Simulation summary

With r²SCAN, we obtain for Mo₄PdAuN₂ (P-3m1) a density of 11.42 g/cm³, an energy above competing phases of 51 meV/atom, a cohesive energy of 5.20 eV/atom and a states at Fermi level of 0.55 per eV per atom.

Calculations on Ca24Mg7AuO32 (C2/m) with PBE0 yield a density of 3.72 g/cm³ and an energy above competing phases of 100 meV/atom.

With r2SCAN+rVV10, we obtain for BaCaGaSbO6 (R3) a density of 6.28 g/cm³, an energy above competing phases of 66 meV/atom and a cohesive energy of 5.22 eV/atom.

Calculations on Ni₂₁Ga₂B₆ (Fm-3m) with r²SCAN yield a density of 8.56 g/cm³, an energy above competing phases of -10 meV/atom, a cohesive energy of 5.11 eV/atom and a states at Fermi level of 0.53 per eV per atom.

Calculations on GaAlSiS₄ (I-4) with r²SCAN yield a density of 2.45 g/cm³, an energy above competing phases of 167 meV/atom and a cohesive energy of 4.02 eV/atom.

Measurements on CdGa2Se4 (defect chalcopyrite, I-4) find a density of 5.32 g/cm³. With r2SCAN+rVV10, we obtain for CdGa₂Se₄ (R3) a density of 4.96 g/cm³, an energy above competing phases of 30 meV/atom and a cohesive energy of 3.30 eV/atom.

Calculations on RbNaLu₂O₄ (P-6m2) with r²SCAN yield a density of 7.37 g/cm³, an energy above competing phases of 17 meV/atom and a cohesive energy of 5.72 eV/atom.

In experiments on Gd2O3 (phase not stated), the density is 7.407 g/cm³ (powder, 288 K, printed as relative density). With r²SCAN, we obtain for Gd₂O₃ (P6₃mc) a density of 8.42 g/cm³, an energy above competing phases of 105 meV/atom and a cohesive energy of 6.93 eV/atom.

With r²SCAN, we obtain for Na₂Si₆O₁₃ (P2₁) a density of 2.37 g/cm³, an energy above competing phases of 8 meV/atom and a cohesive energy of 6.08 eV/atom.

Calculations on K2GeTeS2 (C2/m) with r2SCAN+rVV10 yield a density of 3.10 g/cm³, an energy above competing phases of 14 meV/atom and a cohesive energy of 3.41 eV/atom.

Experiment gives PdBi (P63/mmc) a density of 11.88 g/cm³ (sobolevskite, X-ray density). Calculations on PdBi (P63/mmc) with r2SCAN+rVV10 yield a density of 11.75 g/cm³, an energy above competing phases of -44 meV/atom, a cohesive energy of 3.80 eV/atom and a states at Fermi level of 0.42 per eV per atom.

With PBEsol, we obtain for Mg₄Cr₃TiN₈ (R-3m) a density of 4.72 g/cm³, an energy above competing phases of 104 meV/atom and a states at Fermi level of 0.48 per eV per atom.

With r²SCAN, we obtain for KBa₂Pt₈ (Cm) (ISPIN = 1) a density of 14.01 g/cm³, a cohesive energy of 5.14 eV/atom and a states at Fermi level of 0.442 per eV per atom.

With r²SCAN, we obtain for TaRu₈Rh₁₉ (P3m1) a density of 12.67 g/cm³, an energy above competing phases of 15 meV/atom, a cohesive energy of 5.86 eV/atom and a states at Fermi level of 1.05 per eV per atom.

With r2SCAN+rVV10, we obtain for V₂F₉ (P2₁/c) a density of 3.28 g/cm³, an energy above competing phases of 14 meV/atom and a cohesive energy of 4.64 eV/atom.

With r2SCAN+rVV10, we obtain for Pb₁₇BiTi₆O₃₆ (Pm) a density of 8.32 g/cm³, an energy above competing phases of 119 meV/atom and a cohesive energy of 4.89 eV/atom.